First-principles data

[r2SCAN+rVV10] H2 on H-precovered Ru(0001) at one monolayer, H in fcc hollows, coverage 0.99 per nm², intact (remark: not checked against measurements): adsorption energy (negative if bound) = -0.04 eV
[r2SCAN+rVV10 + transition-state theory with a kT/h prefactor] regular indium-oxygen bond near the interface of amorphous Al2O3 on amorphous InGaZnO4, 2.0 Å into the amorphous InGaZnO4 from interface 1, total charge 0, reaction: among the atoms of In-O + HF, a step that breaks In-O, In-O, In-O, In-O, Zn-O, O-Al and O-H and forms In-O, In-O, In-F, In-O, O-Al, O-Al and O-H (remark: one path at one site in one model; a more direct path may be much lower; not checked against measurements): base-10 logarithm of the zero-point-corrected forward rate in s⁻¹ at 125 °C = 3.7, base-10 logarithm of the zero-point-corrected forward rate in s⁻¹ at 400 °C = 7.7, log10 of the ZPE-corrected reverse rate constant in s⁻¹ at 125 °C = -2.7, log10 of the ZPE-corrected reverse rate constant in s⁻¹ at 400 °C = 3.9
[HISS] two-Si-backed N dangling-bond trap near Si3N4 on polar-face Al0.25Ga0.75N, 3.4 Å into the amorphous Si3N4 from interface 2, the N face, (000-1), of Al0.25Ga0.75N against Si3N4 (remark: one site in one model; shallow levels aren't counted; the defect moves or rebonds away from this site): stable defect charge at EF − EV = 0, with EV that of Al0.25Ga0.75N = 1 e, charge state with the lowest formation energy for EF at the CBM of Al0.25Ga0.75N = -1 e
[LC-ωPBE-D3(BJ)/SMD//B3LYP-D4] the aqueous cleavage of the Si-N bond of Si(NHSiH3)2(OH)-NHSiH3 (a cluster model of silicon nitride) by H2F3⁻, 3 further explicit waters, etchant at 1 mol/L, an alternative to the lowest path found, associative path (remark: this method missed its lab check; ωB97M-V's Si-N barriers are far below those from measured etch rates): overall free-energy barrier ΔG‡ (25 °C, largest climb from the reactants or any earlier minimum) = 45.3 kJ mol⁻¹